DFT results

crystal	symmetry	functional	net magnetization [μB per atom]
BaAgCuSiSe<sub>4</sub>	Cc	r2SCAN	0.00
ZnAl<sub>2</sub>SnN<sub>4</sub> (zinc aluminum tin nitride)	P-42m	r2SCAN	0.00
CsGa2SbTe2	P-4m2	r2SCAN+rVV10	0.00
CuGaSe2	P-4m2	r2SCAN	0.00
Ru<sub>3</sub>OsSi<sub>4</sub> (ruthenium osmium silicide)	Im-3m	PBEsol	0.00
HfTi<sub>2</sub>O<sub>3</sub> (hafnium titanium oxide)	P-6	r2SCAN+U	0.00
TiVB<sub>2</sub> (titanium vanadium boride)	Amm2	PBEsol	0.00
CaNbPd6	Fm-3m	PBEsol	0.00
Sr-Al-Sn compound SrAlSn	P6<sub>3</sub>mc	LDA	0.00
MgCdP<sub>4</sub> (magnesium cadmium phosphide)	F222	r2SCAN	0.00
CuAgSi	P63/mmc	r2SCAN	0.00
Ru3AlB2	Pmm2	r2SCAN	0.00
Cu<sub>3</sub>Mg<sub>2</sub>TaO<sub>6</sub> (copper magnesium tantalum oxide)	C2/m	r2SCAN+U	0.00
NaZn<sub>2</sub>AlTe<sub>4</sub> (sodium zinc aluminum telluride)	I-42m	r2SCAN+rVV10	0.00
Ba2Pd	R-3m	r2SCAN	0.00
Mg<sub>8</sub>ZnV<sub>6</sub>O<sub>24</sub> (magnesium zinc vanadium oxide)	I-4	HSE06	0.00